compound & space group & functional & average volume per atom [Å³/atom] \\
\hline
tetragonal TiIr₂Cu & P4/mmm, no. 123 & r2SCAN & 13.7 \\